DFT results

When the recoil ejection of S from the surface of reconstructed bare monoclinic HfO2(001) with O then replaced by S at 2.8 per nm² (kick along the outward normal to the S atom, which has 2 S-Hf bonds to the surface and is outermost, 1.06 nm² cell at 0 K) is calculated with r²SCAN molecular dynamics (remark: not checked against measurements; from the kinematics of one elastic head-on hit from behind, so not a sputtering threshold), the He ion energy required to give the threshold recoil in a head-on elastic collision is 21.3 eV, the Ne ion energy required to give the threshold recoil in a head-on elastic collision is 8.85 eV, the Ar ion energy required to give the threshold recoil in a head-on elastic collision is 8.50 eV, the Kr ion energy required to give the threshold recoil in a head-on elastic collision is 10.5 eV, the Xe ion energy required to give the threshold recoil in a head-on elastic collision is 13.3 eV and the threshold incident electron energy Eth for knock-on ejection is 111 keV.
When the recoil ejection of H from the surface of (110)-oriented molybdenum with 7.2 × 10¹⁴ hydrogen atoms/cm² added to its bare surface (kick along the outward normal to the H atom, which has 3 H-Mo bonds to the surface and is outermost, 0.84 nm² cell at 0 K) is calculated with r²SCAN molecular dynamics (remark: this method missed its lab check on differences between elements' cohesive energies; from the kinematics of one elastic head-on hit from behind, so not a sputtering threshold), the He ion energy required to give the threshold recoil in a head-on elastic collision is 5.03 eV, the Ne ion energy required to give the threshold recoil in a head-on elastic collision is 17.8 eV, the Ar ion energy required to give the threshold recoil in a head-on elastic collision is 33.7 eV, the Kr ion energy required to give the threshold recoil in a head-on elastic collision is 68.8 eV, the Xe ion energy required to give the threshold recoil in a head-on elastic collision is 107 eV and the threshold incident electron energy Eth for knock-on ejection is 1.48 keV.